[r²SCAN+rVV10] C4H7N5O (P-1, no. 2): oxygen electric field gradient (Vzz) = -15.7 ×10²¹ V/m², oxygen electric field gradient (EFG) asymmetry parameter = 0.12, size of the O NMR quadrupolar coupling CQ = 9.69 MHz, highest ν_NQR(O) = 2.90 MHz
[DFT (r2SCAN)] lammerite (Cu3(AsO4)2) (P21/c): me* (13° from c*) = 5.1 mₑ, electron mass 13° off the a-axis = 30 mₑ, b-axis electron effective mass = 34 mₑ
[r²SCAN+rVV10] LaNpS4Tl2 (P2/m, no. 10): maximum local spin magnetic moment μ_spin within a sphere = 3.64 μB
[DFT (r2SCAN)] Ir7Sn6Ti4 (Im-3m, no. 229): net magnetization = 0.039 T, spin polarization at EF = 76 %
[DFT (r2SCAN)] CoMnPt3 (Cmcm, no. 63): ħω_p = 5.45 eV, √⟨v_F²⟩ = 5.72 ×10⁵ m/s, ρλ = 10.4 ×10⁻¹⁶ Ω m², minimum unscreened plasma frequency = 2.44 eV, largest principal value of ωp = 6.48 eV, electrical resistivity times electron mean free path (ρ·λ) for transport along the best axis = 7.51 ×10⁻¹⁶ Ω m²
[DFT (r2SCAN)] IrLa3Rh2Sn3 (P-62m, no. 189), Mössbauer signal from 193Ir nuclei: δ(Ir) relative to metallic Ir = -0.04 mm/s
[DFT (r2SCAN)] ordered CaIr2Ga1.5Al0.5 (P-4m2, no. 115): calcium electric field gradient (Vzz) = -0.11 ×10²¹ V/m², calcium electric field gradient (EFG) asymmetry parameter = 0.62, size of the Ca NMR quadrupolar coupling CQ = 0.108 MHz, highest ν_NQR(Ca) = 0.022 MHz, aluminum electric field gradient (Vzz) = -0.01 ×10²¹ V/m²
[DFT (r2SCAN)] PSeTh (P4/nmm, no. 129): (ρλ)_max (worst transport axis) = 311 ×10⁻¹⁶ Ω m²
[DFT (r2SCAN)] BaGa2Zn2 (I4/mmm, no. 139): imaginary part of the dielectric constant due to interband transitions at 0.5 eV = 34, imaginary part of the dielectric constant due to interband transitions at 0.75 eV = 22, imaginary part of the dielectric constant due to interband transitions at 1 eV = 17, imaginary part of the dielectric constant due to interband transitions at 1.25 eV = 16, imaginary part of the dielectric constant due to interband transitions at 1.5 eV = 16, imaginary part of the dielectric constant due to interband transitions at 2 eV = 18
[r²SCAN+U] NaInNpBr6 (P-31c): hull distance = 109 meV per atom, ρ = 4.29 g/cm3
[DFT (r2SCAN)] B2RuV2 (Cmmm, no. 65): volume-specific absorption cross-section σ_abs/V of a small sphere in H₂O (400–700 nm) = 9.2 μm²/μm³, volume-specific absorption cross-section σ_abs/V of a small sphere in H₂O (700–1350 nm) = 4.1 μm²/μm³
[DFT (r2SCAN)] K2PtRh2O6 (C2/m): a-axis hole effective mass = 4.8 mₑ, hole effective mass along the b axis = 5.1 mₑ, hole effective mass perpendicular to the ab plane = 50 mₑ
[r²SCAN+U] CuF2MoO3 (P2_1/m, no. 11): Mo–O nearest-neighbor distance = 1.73 Å, Cu–O nearest-neighbor distance = 1.90 Å, Cu–F nearest-neighbor distance = 1.93 Å
[DFT (r2SCAN)] defect chalcopyrite mercury thiogallate: m* of holes parallel to the (001) plane = 1.4 mₑ, c-axis hole mass mh,c = 1.1 mₑ
[DFT (r2SCAN)] calcium magnesium tungstate (Ca2MgWO6) (C2/m, no. 12): size of the Mg NMR quadrupolar coupling CQ = 2.10 MHz, highest ν_NQR(Mg) = 0.558 MHz, tungsten electric field gradient (Vzz) = 4.30 ×10²¹ V/m², tungsten electric field gradient (EFG) asymmetry parameter = 0.94
[DFT (r2SCAN)] AuTa2S4 (Imm2): modulus of rigidity = 29.0 GPa, Young's modulus = 77.0 GPa, lateral contraction ratio ν = 0.33, ρ = 7.65 g/cm3, bulk modulus (K) = 73.8 GPa, universal elastic anisotropy (AU) = 7.4